DFT results

crystal; case; functional; remark; d_min(S–Zn) [Å]; longest S–Zn bond length [Å]; distance from surface S to the bonded Hf atom of the adsorbate [Å]
zinc-blende ZnS(110), with one H2S for each top Zn, a third of them split into SH and H; "surface S atom (bonded to 3 Zn, and to Hf of the adsorbate; 1.7 Å below the adsorbate-free surface's top heavy atom) beside the adsorbed product of the step S-H* + HfCl4 → S-HfCl3* + HCl, adsorbate coverage of 0.82 per nm²"; r2SCAN+rVV10; "the surface is metastable, as it has a lower form; the product may have lower forms"; 2.35; 2.38; 2.77